PbHgTe2 (R-3m), at 2 GPa | GGA-PBE | mean density of states in a window of roughly ±0.2 eV centred on EF 0.351 states/eV per atom | avg. Fermi velocity vF 6.639 10⁵ m/s
A15 Nb3Si (Pm-3n) | GGA-PBEsol | mean density of states in a window of roughly ±0.2 eV centred on EF 1.288 states/eV per atom
hexagonal Au5K (P6/mmm, hexagonal) | revPBE | mean density of states in a window of roughly ±0.2 eV centred on EF 0.200 states/eV per atom
orthorhombic Ti3NbSi4 (Pmmm, orthorhombic) | GGA-PBE | mean density of states in a window of roughly ±0.2 eV centred on EF 0.577 states/eV per atom
orthorhombic ScHfMg2Ca2Ge4 (Amm2, orthorhombic), +0.8% biaxial strain in the (001) plane | GGA-PBEsol | mean density of states in a window of roughly ±0.2 eV centred on EF 0.364 states/eV per atom | energy difference ΔE with respect to the unstrained lattice 1.096 meV/atom | mean biaxial stress (tension positive) 1.222 GPa
tetragonal Zn2NiPd (P4/mmm, tetragonal), +1.6% uniaxial strain along [110] | GGA-PBEsol | mean density of states in a window of roughly ±0.2 eV centred on EF 0.391 states/eV per atom | avg. Fermi velocity vF 6.070 10⁵ m/s
monoclinic Pt3Se2Te4 (C2/m, monoclinic), C2/m order with 50% unlike pairs | PBE+D3(BJ) | mean density of states in a window of roughly ±0.2 eV centred on EF 0.348 states/eV per atom | ΔE vs. Cm order 5.763 meV/atom
orthorhombic NbTa2HfC4 (Cmmm, orthorhombic), +1.5% uniaxial strain along [100] | GGA-PBE | mean density of states in a window of roughly ±0.2 eV centred on EF 0.309 states/eV per atom | energy difference ΔE with respect to the unstrained lattice 3.651 meV/atom | uniaxial stress (tension positive) 6.691 GPa